According to r2SCAN, C15 HfNi2 in Fd-3m has a position of the reflectivity dip of 430 nm and a reflectance R(λ<sub>dip</sub>) of 51 %.
According to r2SCAN, Y<sub>2</sub>AgIn in P4/mmm, tetragonal has a position of the reflectivity dip of 420 nm and a reflectance R(λ<sub>dip</sub>) of 46 %.
According to r2SCAN, ordered LaIn<sub>0.5</sub>Ga<sub>0.5</sub> in Fm-3m, cubic has a position of the reflectivity dip of 650 nm and a reflectance R(λ<sub>dip</sub>) of 57 %.
At the r2SCAN level, Y<sub>2</sub>TiIr<sub>3</sub>Si<sub>4</sub> in P-4m2, tetragonal shows a position of the reflectivity dip of 490 nm and a reflectance R(λ<sub>dip</sub>) of 39 %.